When cubic RuPS (P2₁3) is calculated with r2SCAN+rVV10, the magnetic moment is 0.2 μB/atom.
We ran r2SCAN+rVV10 on a tetragonal Ba₈P₅H(100) slab (I-4) (remark: perhaps lowered by a distortion) and found that its surface formation energy is 0.8 J m-2.
When cubic Y₄Si₃ (I-43d) is calculated with DFT (r2SCAN), the mean atomic volume is 24 Å3/atom.
We ran DFT (r2SCAN) on orthorhombic K₂SrCdSb₂ (Pmc2₁) and found that its ΔE for decomposition yielding solid Sb is 1.35 eV per Sb atom.
We ran DFT (r2SCAN) on triclinic KGeH₂ (P1) and found that its magnetic moment is 0.0 μB/atom.
We ran DFT (r2SCAN) on tetragonal VNi₉Sn₂ (P4/mmm) and found that its enthalpy of formation is -0.2 eV/atom.
When LiBaInBi2 (I-4m2) is calculated with r2SCAN+rVV10, the calculated density is 7.13 g cm⁻³, the energy relative to competing phases is -23 meV per atom, the cohesion energy is 3.03 eV/atom and the density of states at the Fermi energy is 0.02 per eV per atom.
When monoclinic Ca₃AlN₃ (P2₁/c) is calculated with an optimally tuned hybrid, the computed VBM–CBM gap is 3.9 eV.
When orthorhombic Mg₁₁Ni₄Cd₉ (Cmmm) is calculated with DFT (r2SCAN), the calculated density is 5.65 g cm⁻³, the energy relative to competing phases is 26 meV per atom, the cohesion energy is 2.06 eV/atom and the density of states at the Fermi energy is 0.36 per eV per atom.
We ran diffusion Monte Carlo on cohesion (with LDA's fixed nodes, against r2SCAN+rVV10) on calcia (CaO) and found that its DMC correction to E_coh is -0.30 eV/atom.
When Fe2GaAl (Pmmm) is calculated with DFT (r2SCAN), the computed VBM–CBM gap is 0.0 eV.
We ran DFT (r2SCAN) on α-zinc(II) chloride and found that its enthalpy of formation is -1.4 eV/atom. Experiment gives it a formation enthalpy of -415.3 kJ/mol, or -1.435 eV/atom (α, 298 K).